First-principles data

r2SCAN run on SrCoPd (Pnma) finished: volume per atom = 22 Å³/atom
r2SCAN+rVV10 run on YPSe3 (#4) finished: calculated density = 4.54 g/cm³, decomposition energy ΔEd (compound minus competing phases) = 66 meV atom⁻¹, E_coh per atom = 4.29 eV atom⁻¹
rev-vdW-DF2 run on CH2ClF (#4) finished: formation energy = -0.6 eV atom⁻¹
r2SCAN+U run on MgFe4V2O12 (Cm) finished: magnetic moment per atom = 0.0 Bohr magnetons per atom
r2SCAN run on ErCoGe (#62) finished: formation energy = -0.7 eV atom⁻¹
r2SCAN run on YFe2BeSi (#107) finished: site magnetic moment (max.) = 2.37 Bohr magnetons, magnetization = 0.00 T, Fermi-level spin polarization magnitude = 0.00 %, energetic preference for ferromagnetism over the lowest-lying alternative ordering = -15 meV per magnetic atom
r2SCAN+rVV10 run on HfSbSiSe6 (#2) finished: formation energy = -0.7 eV atom⁻¹
r2SCAN+rVV10 run on Li(CF4)3(PF6) (#146) finished: calculated density = 2.38 g/cm³, E_coh per atom = 4.24 eV atom⁻¹
r2SCAN run on CuIr2O5 (#7) finished: calculated density = 10.49 g/cm³, decomposition energy ΔEd (compound minus competing phases) = 35 meV atom⁻¹, E_coh per atom = 4.91 eV atom⁻¹, DOS at the Fermi level = 0.38 per eV per atom
r2SCAN run on SrYMgZr2N5 (#160) finished: bulk modulus B0 = 169 GPa
r2SCAN run on Cu2SnO5 (#15) finished: site magnetic moment (max.) = 0.91 Bohr magnetons, magnetization = 0.00 T, energetic preference for ferromagnetism over the lowest-lying alternative ordering = -78 meV per magnetic atom
r2SCAN run on Hf5Ti2B2 (Pmma) finished: magnetic moment per atom = 0.0 Bohr magnetons per atom
r2SCAN run on NiIn2Te4 (P-3m1) finished: formation energy = -0.3 eV atom⁻¹
r2SCAN+rVV10 run on Ge2S3 (#148) finished: magnetic moment per atom = 0.0 Bohr magnetons per atom
r2SCAN run on Cu5C2S (#1) finished: calculated density = 6.19 g/cm³, decomposition energy ΔEd (compound minus competing phases) = 59 meV atom⁻¹, DOS at the Fermi level = 0.14 per eV per atom
r2SCAN+U run on CuB2O4 (#148) finished: bulk modulus B0 = 217 GPa
r2SCAN run on Au2InSn2Si3 (#156) finished: formation energy = 0.1 eV atom⁻¹
r2SCAN+U run on ZnMnO2 (#156) finished: calculated density = 5.04 g/cm³, decomposition energy ΔEd (compound minus competing phases) = 17 meV atom⁻¹
r2SCAN run on CaCu5-type GdFe5 finished: calculated density = 7.98 g/cm³, decomposition energy ΔEd (compound minus competing phases) = 4 meV atom⁻¹, E_coh per atom = 4.55 eV atom⁻¹, DOS at the Fermi level = 0.72 per eV per atom
r2SCAN run on CaGd2O4 (#227) finished: shear modulus G = 46 GPa, Young's modulus of elasticity = 122 GPa
r2SCAN+rVV10 run on WRh3As5 (#12) finished: formation energy = -0.4 eV atom⁻¹
HSE06 run on Mg3IrO6 (#206) finished: volume per atom = 11 Å³/atom
r2SCAN+DMFT at 600 K with J = 0.32 eV and a fixed double counting run on Mg3VNiCu (#216), j: 0.32, double counting: fixed, bands: r2scan, kelvin: 600 finished: magnetic-ion contribution to the states at the poorer edge of the DMFT gap (0 if there is no gap or a wide band sets it) = 0.00 %
RPBE run on YScFe2CoIr (#8), compare: mixture finished: DFT-RPBE band gap energy Eg = 0.00 eV